{"compound": "PaOsGa2", "space_group": "Cmcm", "method": "the learned potential PET-MAD, at its own relaxed structure and not DFT's", "volume in a learned potential, at its own relaxed structure [Å³ per atom]": 18.17, "formation energy in a learned potential, at its own relaxed structures [eV per atom]": -0.530, "energy above rivals in a learned potential, at its own relaxed structures [meV per atom]": 56}
{"compound": "CaHgIn6", "space_group": "Fm-3m", "method": "r2SCAN", "width of the hyperbolic range of photon energy [eV]": 0.00, "chroma C*": 3, "lightness L*": 94, "redness a*": -1, "yellowness b*": 3, "least plasma energy over polarisations [eV]": 7.08}